When monoclinic Cu1 S5 Sn1 Ta1 (No. 11) is calculated with r2SCAN+rVV10, the mass density is 5.20 g/cc, the ΔE vs. competing phases is 37 meV atom⁻¹ and the cohesive energy is 4.65 eV/atom. We ran r2SCAN+rVV10 on hexagonal Ba1 Cl6 Pb2 (No. 189) and found that its atomic volume is 26.5 Å³ per atom. When cubic In1 Li2 Tb1 (No. 225) (temperature: 300, doping: 20) is calculated with a constant relaxation time in PBEsol with spin-orbit coupling, the n-type Seebeck coefficient S (CRTA, n = 10²⁰ cm⁻³, T = 300 K) is -13 uV/K and the thermopower at 300 K for hole doping of 10²⁰ cm⁻³ within the constant scattering time approximation is -14 uV/K. When hexagonal Ba3 C3 Ir1 N3 (No. 176) is calculated with HSE06 hybrid DFT, the theoretical smallest direct gap is 1.72 eV. When rhombohedral Cd1 Cl3 Cu1 (No. 167) is calculated with r2SCAN+rVV10, the enthalpy of formation is -1.07 eV/atom. When rhombohedral Ge1 Li3 (No. 160) is calculated with r2SCAN, for the best-conducting or the mean polarisation (remark: above a zero of ε1 at 1.35 eV that is too damped to count), the lowest plasmon energy ħω_p (highest-conductivity or averaged polarization) is 13.08 eV. We ran r2SCAN meta-GGA on hexagonal B1 Si2 Ti6 (No. 189) and found that its magnetic moment is 0.00 μB/atom. We ran r2SCAN+rVV10 on rhombohedral strontium hexafluorosilicate (No. 166) and found that its wavenumber of the softest optical phonon is -37 cm-1 and its ω_max(Γ) with LO–TO splitting is 846 cm-1. We ran r2SCAN meta-GGA on HoTiTaO6 (Pna21) and found that its atomic volume is 11.6 Å³ per atom. Experiment gives CsCaCl3 (Pm-3m) a refractive index of 1.603 (at 589 nm). When cubic perovskite cesium calcium chloride (No. 221) is calculated with r2SCAN, of the electrons alone, at long wavelengths, the refr. index is 1.622 and the birefringence δ is 0.000. We ran r2SCAN+rVV10 on tetragonal As2 K1 Nb1 Ni1 (No. 119) and found that its enthalpy of formation is -0.59 eV/atom. When rhombohedral As2 Au3 Rb3 (No. 166) is calculated with r2SCAN+rVV10, the enthalpy of formation is -0.55 eV/atom. We ran r2SCAN meta-GGA on cubic H1 N3 Sc4 (No. 221) and found that its mass density is 4.07 g/cc, its ΔE vs. competing phases is 143 meV atom⁻¹, its cohesive energy is 5.75 eV/atom and its density of states at the Fermi level is 0.45 per eV per atom. We ran a thermal average over PBEsol's bands (fitted to HSE06's) on rhombohedral In1 O2 Rb1 (No. 166) (carriers: electrons) and found that its n-type conductivity effective mass from HSE06 bands is 0.311 mₑ. We ran r2SCAN meta-GGA on Cs8Ta7SbF48 (R-3) and found that its mass density is 4.81 g/cc, its ΔE vs. competing phases is 0 meV atom⁻¹ and its cohesive energy is 5.10 eV/atom. We ran r2SCAN+rVV10 on tetragonal K1 Na2 S4 Ta1 (No. 114) and found that its atomic volume is 24.2 Å³ per atom.